First-principles data

With HSE06 with spin–orbit coupling, we obtain for In0.3125Al0.3125Ga0.375As/In0.625Al0.375As0.5625P0.4375 on In0.625Al0.375As(001) a conduction band offset ΔEc (positive if lower in the first layer) of 0.158 eV, a valence band offset ΔEv (positive if lower in the second layer) of 0.263 eV, a calculated band gap of the first layer of 1.01 eV and a calculated band gap of the second layer of 1.43 eV.

Calculations on PtCoO2(0001) on a Ba3As2O8(0001) substrate with r2SCAN+rVV10 yield a minimum distance across the interface d_min of 2.22 Å and an interface dipole potential step ΔV of 4.86 eV.